tungsten semicarbide [P-31m], Be atom occupying a W lattice site, Δμ_i ≤ 0 and vacancy E_f ≥ 0 as the only bounds on the rich limits, no limits from other compounds by PBEsol on r2SCAN geometries (remark: not checked against measurements) → solution energy of Be under W-rich conditions, relative to bulk Be 0.86 eV, solution energy of Be under C-rich conditions, relative to bulk Be 0.76 eV
gas-phase proton-transfer reaction GaH₂(C₂H₅) + H₂ → GaH₃ + C₂H₆ by ωB97M-V//ωB97X-D3(BJ) → molar reaction enthalpy Δ_rH at T = 298 K -30.6 kJ mol⁻¹, ΔG of reaction at 100 °C and 1 bar -31.7 kJ mol⁻¹, ΔG of reaction at 200 °C and 1 bar -31.6 kJ mol⁻¹, ΔG of reaction at 300 °C and 1 bar -31.2 kJ mol⁻¹, ΔG of reaction at 400 °C and 1 bar -30.4 kJ mol⁻¹
amorphous InGaZnO4 of low density (5.24 g/cm³), In atom (neighbours O at 2.09, 2.09, 2.15, 2.15 and 2.25 Å; nearest metal Ga at 2.88 Å; 4.61 Å from the defect) at an O vacancy holding one H (charge 0; as H on metal; the missing O was bonded to 2 In and 2 Zn; nearest metals Zn at 1.8 Å, Zn at 2.0 Å, Ga at 3.3 Å, In at 3.3 Å and In at 3.4 Å) by r2SCAN meta-GGA (remark: a learned potential made the glass; it may ionize in a larger cell; this form is never the stable one in HSE06) → s-channel spin population in the atom's projector augmented-wave sphere 0.004 electrons, p spin population ρ_p inside the atom's PAW sphere 0.000 electrons, d-orbital spin population in the atom's PAW sphere 0.002 electrons
Cu diffusion along the (10-11)[1-210] symmetric tilt grain boundary in hcp Ru by r2SCAN meta-GGA (remark: this method missed its lab check) → migration energy of the Cu–vacancy pair on Ru sites along [1-210] 1.87 eV, migration energy of the Cu–vacancy pair on Ru sites along [10-1-2] 2.52 eV
a 4-atom In cluster on 4H-SiC(0001), with one H on each top Si atom, unreacted with the surface by r2SCAN+rVV10 (remark: this method missed its lab check; a larger cell may hold a lower, longer shape) → energy difference between heaped or upright and flat-lying structures (former minus latter) 0.41 eV
an O vacancy in amorphous In-Sc oxide (In:Sc = 5:1) by HISS (remark: a learned potential made the glass; not checked against measurements; leaves out sites that trap nothing; at some sites another trap is over 1 eV lower) → standard deviation of the (+2/0) charge transition level over sites 0.50 eV, site-to-site standard deviation of the +2/0 thermodynamic transition level, allowing any energy-lowering hop in each charge state 0.36 eV, std. dev. over sites of the (+2/0) charge-state transition level, both charges at a fixed site 0.33 eV
GaSb (space group F-43m) doped with 2.7×10²⁰ cm⁻³ Te occupying 1.56% of the Sb sublattice, periodic dopant array, charge state q = 0, cell fixed to the undoped r2SCAN+rVV10 lattice, no SOC by r2SCAN meta-GGA (remark: the same calculation in HSE06 missed its lab check; the sampled k-points may miss some valleys) → blue shift of the absorption edge of the undoped host at the same electron concentration in jellium 0.454 eV, optical mass of the pristine host at the same free-electron density with compensating jellium 0.152 mₑ, unscreened plasma energy E_p of the undoped host with an equal conduction-electron density on a uniform positive background 1.58 eV
In-Ga-O in the amorphous phase (In:Ga at. ratio 1:2), O atom (bonded to 1 In and 2 Ga; 3.16 Å from the defect) (the higher in shift of 2 such) at interstitial H (charge +1; as a hydroxyl; nearest metals Ga at 2.5 Å, In at 2.9 Å, In at 2.9 Å, Ga at 3.0 Å and Ga at 3.2 Å) by r2SCAN meta-GGA (remark: not checked against measurements; a learned potential made the glass; the structure isn't a minimum in HSE06; without the cell's charged background, about 0.2 eV higher per unit of positive charge; with the core hole its sign may differ) → initial-state ΔBE(O 1s) vs. the O mean in the defect-free film 0.33 eV, initial-state ΔBE(O 1s) vs. the same atom without the defect 0.01 eV